{"compound": "Si2GeN4", "space_group": "P21/m", "system": "-1% uniaxial strain along [010]", "method": "PET-OMAD-S+D3(BJ) (machine-learned potential)", "volume [Å³/atom]": 10.9}